Simulation summary

compound  symmetry  case  theory  remark  average displacement of first-nearest-neighbor atoms away from the defect site [Å]  largest displacement of a host atom [Å]
Ge15Si  Cm  neutral Si-on-Ge antisite (Si_Ge) (site 14 of 15), 64-atom supercell  r²SCAN  -  -0.039  0.040
NbMn8Ru3  P3m1  neutral Ru-on-Mn antisite (Ru_Mn) (site 2 of 4), 36-atom supercell  r²SCAN  -  0.057  0.061
Ba4Ga3Ge  Pmm2  neutral missing Ba atom (V_Ba) (next to 8 Ba, 3 Ga and 4 Ge), 32-atom supercell  r²SCAN  -  -0.032  0.353
GaAl3Sb4  I-42m  neutral Sb-on-Ga antisite (Sb_Ga), 32-atom supercell  r²SCAN  -  0.259  0.263
Cd4Hg3Te7  P1  neutral missing Hg atom (V_Hg) (site 3 of 3), 28-atom supercell  r²SCAN  -  -0.252  0.314
Zr5Ru  P4/mmm  neutral missing Ru atom (V_Ru), 24-atom supercell  r²SCAN  -  -0.025  0.048
Ti3Ga2N  P4_132  neutral missing Ga atom (V_Ga), 24-atom supercell  r²SCAN  -  -0.013  0.163
Sc2MnAgC  P4/mmm  neutral missing Sc atom (V_Sc), 30-atom supercell  r²SCAN  not the ground state  0.052  0.163
SrCa2YSe4  P2/m  neutral Y vacancy, 32-atom cell  r²SCAN  -  0.155  0.183
Sr2H3B5O11  C2  neutral missing B atom (V_B) (site 3 of 3), 42-atom supercell  HSE06  -  -0.087  0.541
Sr2Au4AgSn3  P-4m2  neutral missing Au atom (V_Au) (site 2 of 3), 30-atom supercell  r²SCAN  -  -0.125  0.127
TaPd9Zn2  P4/mmm  neutral Pd vacancy (site 4 of 4), 48-atom cell  r²SCAN  -  -0.060  0.153
MgLa2YCo  P4/mmm  neutral Co-on-La antisite (Co_La), 30-atom supercell  r²SCAN  -  -0.198  0.455
TiCo2Al3  P4/mmm  neutral Co vacancy, 24-atom cell  r²SCAN  -  -0.040  0.062
TiCrIr6  P-6m2  neutral Cr-on-Ir antisite (site 1 of 2), 24-atom cell  r²SCAN  -  -0.002  0.065
HfNb3WC5  R3m  neutral Hf-on-Nb antisite (Hf_Nb) (site 1 of 3), 40-atom supercell  r²SCAN  -  0.027  0.164
VTiTaC3  P3m1  neutral missing Ti atom (Va_Ti), 24-atom supercell  r²SCAN  -  0.048  0.103
Ca2TiRh4As3  P-4m2  neutral Rh-on-As antisite (5-fold site), 30-atom cell  r²SCAN  -  0.037  0.354
LaScNi10  Pmmm  neutral missing Ni atom (V_Ni) (site 1 of 5), 24-atom supercell  r²SCAN  -  -0.053  0.074
Mg3GeSi4N8  C2  neutral missing Si atom (V_Si) (site 1 of 3), 32-atom supercell  HSE06  -  0.252  0.390
InGa2AlP4  P1  neutral missing Ga atom (V_Ga) (site 2 of 2), 48-atom supercell  r²SCAN  -  -0.050  0.186
LaPdAuSn2  P-1  neutral Pd-on-Au antisite (Pd_Au), 30-atom supercell  r²SCAN  -  -0.069  0.086
Si3Ge2Sn  Pmm2  neutral missing Si atom (V_Si) (site 3 of 6), 24-atom supercell  r²SCAN  -  -0.129  0.947
TaMoCuAl8  Cm  neutral Cu-on-Al antisite (Cu_Al) (next to 8 Al, 1 Mo and 3 Ta), 33-atom supercell  r²SCAN  -  -0.038  0.106